DFT results

We ran LDA on NiCo2Ge3 in #12 and found that its density of states within about 0.2 eV of the Fermi level is 0.610 states/eV per atom.
We ran GGA-PBEsol on Cu2RhIr in #99 and found that its lowest optical phonon at the zone centre (negative if imaginary) is 120.3 cm⁻¹, its resistivity from phonons at 300 K (in the basal plane) is 15.13 μΩ cm, its resistivity from phonons at 300 K (along c) is 15.84 μΩ cm, its electron-phonon coupling constant λ is 0.321 and its electrons' mean free path at 300 K is 6.869 nm.